Computed values

1. Immm CsS(101) on Ima2 Sr2In2O5(100): r²SCAN+rVV10 with HSE06 band edges valence band discontinuity ΔEv (positive if higher in CsS) 0.208 eV, conduction band discontinuity ΔEc (positive if higher in CsS) 0.613 eV
2. monolayer MoSSe (S side down) on CoSi2(111): r²SCAN+rVV10 with HSE06 band edges (remark: this method failed a lab check: a barrier's change between two contacts, against spectra) φBn 0.758 eV, φBp 1.19 eV
3. F-43m SiGe(110) on F-43m InSb(110): r²SCAN+rVV10 with HSE06 band edges valence band discontinuity ΔEv (positive if higher in SiGe) 0.428 eV
4. orthorhombic InI(001) grown on orthorhombic SnS(100): r²SCAN+rVV10 interface separation energy 0.349 J/m^2, shortest interatomic distance across the interface 3.32 angstrom, interface dipole (ID) 0.262 eV
5. fcc Pd(100) grown on rhombohedral Al6Ge5(11-20): r²SCAN+rVV10 (remark: this method failed a lab check: work of separation) interface separation energy 4.68 J/m^2
6. intermetallic Er2MgGa2 in #127, (301) slab: DFT (r2SCAN) electron work function 3.66 eV
7. Cr(110) in contact with Ta2C(01−12): r²SCAN+rVV10 θc 73.7 °, interfacial separation 2.01 angstrom
8. Ca3AsI3 in #214: DD-r²SCANH with spin-orbit coupling DD-r²SCANH Eg(min. direct) − Eg(fundamental) 0.00 eV